{"formula": "BaAg2Sn2", "sg": "I4/mmm", "case": "(100) surface, 4.8 Å film", "xc": "DFT (PBEsol)", "γ_surf [J/m2]": 0.76}
{"formula": "YAu4Zn3", "sg": "R-3m", "case": "(10-10) surface, 6.4 Å film", "xc": "HSE06 hybrid DFT", "remark": "doubtful: it includes the strain energy of another functional's geometry", "γ_surf [J/m2]": 1.01}
{"formula": "Nb8Mn (100) surface", "sg": "I4/mmm, #139", "case": "slab thickness = 4.8 Å", "xc": "r2SCAN meta-GGA", "γ_surf [J/m2]": 2.45}
{"formula": "In2PAs (100) surface", "sg": "Pca21, #29", "case": "slab thickness = 7.3 Å", "xc": "PET-OMAD-S (machine-learned potential)", "γ_surf [J/m2]": 0.36}
{"formula": "NbWMo4", "sg": "Cmm2", "case": "(100) surface, 9.5 Å film", "xc": "PET-MAD-S 1.6 (machine-learned potential)", "γ_surf [J/m2]": 3.38}
{"formula": "IrAu2Zn5", "sg": "I4/mmm", "case": "(100) surface, 8.0 Å film", "xc": "HSE06 hybrid DFT", "remark": "doubtful: it includes the strain energy of another functional's geometry", "γ_surf [J/m2]": 1.11}
{"formula": "Ca5Mg", "sg": "P4/mmm", "case": "(110) surface, 5.6 Å film", "xc": "HSE06 hybrid DFT", "remark": "doubtful: it includes the strain energy of another functional's geometry", "γ_surf [J/m2]": 0.48}
{"formula": "MgIn2", "sg": "Cm", "case": "(010) surface, 10.0 Å film", "xc": "DFT (PBEsol)", "γ_surf [J/m2]": 0.58}
{"formula": "silver(II) fluoride (010) surface", "sg": "Pbcn, #60", "case": "slab thickness = 15.9 Å", "xc": "HSE06 hybrid DFT", "remark": "doubtful: it includes the strain energy of another functional's geometry", "γ_surf [J/m2]": 0.80}
{"formula": "Au3InSb2 (100) surface", "sg": "I4/mmm, #139", "case": "slab thickness = 4.0 Å", "xc": "BEEF-vdW", "remark": "doubtful: it includes the strain energy of another functional's geometry", "γ_surf [J/m2]": 0.37}
{"formula": "SrCuNiP2 (100) surface", "sg": "I-4m2, #119", "case": "slab thickness = 8.0 Å", "xc": "HSEsol", "remark": "doubtful: it includes the strain energy of another functional's geometry", "γ_surf [J/m2]": 1.18}
{"formula": "Au4InGa2 (10-11) surface", "sg": "R-3m, #166", "case": "slab thickness = 10.9 Å", "xc": "r2SCAN meta-GGA", "γ_surf [J/m2]": 0.58}
{"formula": "VCo3", "sg": "Pm-3m", "case": "(111) surface, 6.0 Å film", "xc": "DFT (PBEsol)", "remark": "doubtful", "γ_surf [J/m2]": 3.04}
{"formula": "CaTi2WO8 (100) surface", "sg": "C2/m, #12", "case": "slab thickness = 7.0 Å", "xc": "r2SCAN meta-GGA", "γ_surf [J/m2]": 0.42}
{"formula": "FeCoPt (110) surface", "sg": "I4mm, #107", "case": "slab thickness = 7.6 Å", "xc": "HSEsol", "remark": "doubtful: it includes the strain energy of another functional's geometry", "γ_surf [J/m2]": 2.40}
{"formula": "In2TeS4", "sg": "I4/m", "case": "(100) surface, 14.5 Å film", "xc": "SCAN", "remark": "doubtful: it includes the strain energy of another functional's geometry", "γ_surf [J/m2]": 0.27}